single Ag atom adsorbed on Pd(111) by RPBE (remark: the same calculation in r2SCAN+rVV10 missed its lab check on barriers; the slab's magnetism may be an artefact) => Ed (hopping, easiest direction) 0.072 eV
bare Cu(111) surface, one impact of a neutral 25 eV Ne atom, normally incident on a substrate at 0 K, aimed 0.1 Å off the outermost copper atom, along a line 0.10 Å from top-layer copper and 1.36 Å from copper 2.1 Å beneath the top, depths from the outermost substrate atom, negative on the vacuum side by r²SCAN molecular dynamics (remark: the pseudopotentials make the closest collision's repulsion too low; one trajectory, not a mean) => potential energy change at 30.9 fs 4.43 eV, potential energy change at 38.2 fs 8.92 eV, potential energy change at 45.5 fs 7.07 eV, potential energy change at 87.6 fs 9.02 eV, potential energy change at 169.9 fs 8.12 eV